DFT results

With rev-vdW-DF2, we obtain for a neutral magnesium-on-gold antisite defect in Mg3Pt2Au (P4/mmm) (54-site supercell) a density of electronic states g(E) within roughly 0.4 eV on either side of the Fermi level of 0.258 states/eV per atom. Calculations on a substitutional silicon impurity at the arsenic site in BaAg4As2 (P42/mnm) (1 of 8 replaced) with MGGAC yield a density of electronic states g(E) within roughly 0.4 eV on either side of the Fermi level of 0.219 states/eV per atom.